1. SrCaTiSnO6 (I-4), ε_biax = -1.5% in the (100) plane, all other strains zero: DFT-LDA (remark: doubtful) hole mass (harmonic mean over directions) 2.086 m_e